Simulation summary

Mg<sub>2</sub>Hg<sub>2</sub>ZnSe<sub>5</sub> (R3m, No. 160) by PET-OMat-S (machine-learned potential) (remark: without LO-TO splitting) -> highest zone-center phonon 294 cm-1